{"compound": "α-cristobalite SiO₂(101) with 4.9 single Si-OH groups per nm²", "system": "reaction O-H* + SiH4 → O-SiH3* + H2 (first ligand exchange), cell cross-section 1.63 nm² parallel to the surface", "method": "transition-state theory on r2SCAN+rVV10", "remark": "this method missed its lab check on barriers", "lg(k/s⁻¹), adsorbed state → TS, at 300 °C": -2.1, "lg(k/s⁻¹), adsorbed state → TS, at 400 °C": -0.2}
{"compound": "H-terminated Si(100)-(2×1) with one H per dimer atom", "system": "reaction Si-H* + SiH3(NSi2H6) → Si-SiH3* + disilazane (ligand exchange on a hydrogen-ended surface), calculated in a cell of 1.18 square nanometers", "method": "transition-state theory on rev-vdW-DF2//r2SCAN+rVV10", "remark": "not checked against measurements", "log10(kf/s⁻¹) at 300 °C starting from the adsorbed pre-reaction complex": -1.7, "log10(kf/s⁻¹) at 400 °C starting from the adsorbed pre-reaction complex": 0.3}
{"compound": "otherwise clean Si₀.₅Ge₀.₅(001)-(2×1) coherently strained to Si (−2.0% strain)", "system": "reaction GeH2* → GeH* + H* (decomposition of an adsorbed fragment; the group's H moves to a surface Ge atom that is bonded to its site) bridging neighbouring atoms of two dimers in one row (Si and Si), cell cross-section 2.36 nm² parallel to the surface", "method": "transition-state theory on RPBE//r2SCAN+rVV10", "remark": "r2SCAN+rVV10 missed its lab check on barriers; a state with two lone dangling bonds may have a lower, spin-polarized form; one random arrangement of the alloy", "log10 of the rate constant in s⁻¹ at 400 °C": 7.1, "log10 of the rate constant in s⁻¹ at 600 °C": 8.5, "log10 of the rate constant in s⁻¹ at 800 °C": 9.3, "log10 of the rate constant in s⁻¹ at 1000 °C": 9.9}